With DFT-HSE06, we obtain for Ca$_3$Ag$_2$(100) surface (P4/mbm, tetragonal) (4.0 Å film) (remark: doubtful) a density of states N(E) averaged over approximately E$_F$ ± 0.2 eV of 0.689 states/eV per atom. Calculations on Mn$_3$Fe (P6$_3$/mmc, hexagonal) with DFT-r2SCAN yield a density of states N(E) averaged over approximately E$_F$ ± 0.2 eV of 1.203 states/eV per atom. With DFT-r2SCAN, we obtain for the (100) surface of ScPdAuAg (I-4m2) (8.0 Å film) a density of states N(E) averaged over approximately E$_F$ ± 0.2 eV of 0.708 states/eV per atom. With DFT-HSE06, we obtain for a (110) surface slab of Ti$_3$RhPt$_2$ (about 8 Å thick ({110} on the underlying tetragonal axes), with Pd for the outermost Pt) a density of states N(E) averaged over approximately E$_F$ ± 0.2 eV of 0.572 states/eV per atom, a spin polarisation of the electronic states near the Fermi level of 26.35 % and a highest spin moment of any atom of 1.190 Bohr magnetons. With rev-vdW-DF2, we obtain for MoRuGe(11-20) surface (P-6m2, hexagonal) (10.5 Å film) a density of states N(E) averaged over approximately E$_F$ ± 0.2 eV of 0.731 states/eV per atom. With BLYP, we obtain for a (101) surface slab of TiAg (about 14 Å thick) a density of states N(E) averaged over approximately E$_F$ ± 0.2 eV of 0.775 states/eV per atom. With SOGGA, we obtain for La$_5$In$_3$(101) surface (I4/mcm, tetragonal) (13.8 Å film) a density of states N(E) averaged over approximately E$_F$ ± 0.2 eV of 1.253 states/eV per atom. With DFT-PBEsol, we obtain for RhCoZnSn (F-43m) a density of states N(E) averaged over approximately E$_F$ ± 0.2 eV of 0.630 states/eV per atom, a ⟨v$_F$⟩ of 3.263 10⁵ m/s, a spin polarisation of the electronic states near the Fermi level of 22.56 % and a highest spin moment of any atom of 0.211 Bohr magnetons.